According to r²SCAN, ScCoO3 (P63/mmc) (at 3 GPa) has an electronic density of states near the Fermi level (within about 0.2 eV) of 0.411 states/eV per atom, a spin polarisation of the electronic states near the Fermi level of -78.97 % and a maximum atom-resolved spin moment of 1.666 Bohr magnetons.

At the PBE level, BiRuO3 (R3c) (+0.5% biaxial strain in the (0001) plane) shows a lattice strain perpendicular to the (0001) planes of -0.662 %.

At the PET-OMat-S (machine-learned potential) level, B$_4$Co$_2$FePd (Pm) (remark: without LO-TO splitting) shows a highest Γ-point phonon frequency of 731 1/cm.

At the HSEsol level, a sheet of CoVS2Br2 (+1.5% biaxial strain in its plane) shows a total magnetic moment per atom of 0.33 μ_B/atom.

According to MACE-MPA-0 (machine-learned potential), PtSiZr (Pnma) (+3.6% shear strain between [001] and [010]) has a lowest optical phonon frequency at Γ (imaginary shown as negative) of 81.98 1/cm.

According to LDA, ordered BaHf$_{0.25}$Zr$_{0.75}$O$_3$ (Im$\bar{3}$m) (-2% biaxial strain in the (001) plane) has a calculated density of 7.133 g/cm³, an average distance from each atom to its closest neighbor of 2.212 Å, a shortest bond length from O to its first coordination sphere of 2.025 Å, a maximum distance from O to its first-shell neighbors of 2.111 Å and a lattice strain perpendicular to the (001) planes of 1.060 %.

At the LDA level, BInN$_2$ (P$\bar{6}$m2) shows a cell volume per atom of 14.5 A^3/atom.

According to TASK, ordered W$_{0.25}$Mo$_{0.75}$Te$_2$ (Pmm2) (-0.8% biaxial strain in the (010) plane) has a calculated E$_{gap}$ of 0.99 eV.